Calculated properties

Calculations on Al(CH3CH(CH3)O)(C2H5) bound to the Al termination of γ-TiAl(110) with rev-vdW-DF2 yield a closest Al(ads)–Ti(surf) contact of 2.69 angstrom, a shortest bond from adsorbate Al to surface Al of 2.79 angstrom, a closest O(ads)–Al(surf) contact of 1.89 angstrom, a d_Al–C of the adsorbed species of 1.99 angstrom, a r_max(C–C), adsorbate-internal bonds of 1.54 angstrom and a d_Al–O of the adsorbed species of 1.88 angstrom.
With rev-vdW-DF2, we obtain for AlHCp adsorbed on Al-terminated Al3Ti(110) a closest Al(ads)–Ti(surf) contact of 2.57 angstrom, a shortest bond from adsorbate Al to surface Al of 2.62 angstrom, a closest H(ads)–Al(surf) contact of 1.79 angstrom, a r_max(C–C), adsorbate-internal bonds of 1.45 angstrom, a d_max(Al-C) within the adsorbate of 2.46 angstrom and a d_Al–H of the adsorbed species of 1.79 angstrom.